Q: What does r2SCAN+rVV10 give for a FePt (100)/SnO2 (100) junction?
A: The minimum distance across the interface d_min is 1.93 Å and the interfacial dipole energy is -1.89 eV.

Q: What does r2SCAN+rVV10 give for a TiSi (001)/GaP (110) junction?
A: The minimum distance across the interface d_min is 2.26 Å and the interfacial dipole energy is -0.792 eV.